Compound	Symmetry	Functional	Result
Rb2PoAt6	I4/m	r²SCAN+rVV10	average Bader volume per Rb atom 32.2 Å3; average Bader volume per Po atom 26.8 Å3; average Bader volume per At atom 54.8 Å3
Ba2MnPtO6	P-3m1	r²SCAN+U shifted to the HSE06 gap	ordinary refractive index at 589 nm 2.18; refractive index nc at 589 nm 2.50